Simulation summary

| Compound | System | Functional | Remark | Core-level C 1s binding energy (from the vacuum level of the adsorbate-free surface, calibrated to one measured line) [eV] |
|---|---|---|---|---|
| amorphous SiO2 surface at a coverage of 4.1 Si-CH3 groups per nm² | C atom (in C2H5; bonded to 2 H and C, and to Si of the surface) of reacted AlEt3 (split into C4H10Al (on O) and C2H5 (on Si)), adsorbed at an areal density of 0.69/nm² | PBEsol ΔSCF on r²SCAN+rVV10 geometries | its lab check passed, but had no case like this; one small patch, and a learned potential made the glass; other products may be lower | 289.45 |